Simulation summary

| Compound | Case | Theory | Remark | Result |
|---|---|---|---|---|
| O vacancy with 2 N in place of 2 O beside it near the interface of monoclinic HfO2(001) on amorphous SiO2 | distance to interface 1 = 0.7 Å, in m-HfO2 | TASK | one site in one model; involves a charge at which two N have bonded as N2 or its anion; the defect moves or rebonds away from this site; the same calculation in HSE06 missed its lab check | trap energy above the monoclinic HfO2 valence band, +6/+5 transition 0.23 eV |
| bare RuAl(110) surface | surface Ru atom (bonded to 6 Al and 4 Ru, and to 2 C of the adsorbate; 0.1 Å above the adsorbate-free surface's top heavy atom; one of 2 alike) beside intact adsorbed Pt(MeCp)Me3, coverage 1.00 × 10¹⁴ cm⁻² | r2SCAN ΔSCF on r2SCAN+rVV10 geometries | its lab check passed, but had no case like this; partly dissociated, with a bond stretched by over 18%; its calibration, in a metal, may not carry over; at best metastable, as a reacted form is lower | Ru 3d5/2 core-level binding energy (CLBE, Fermi-level reference, aligned to one measured peak) 278.86 eV |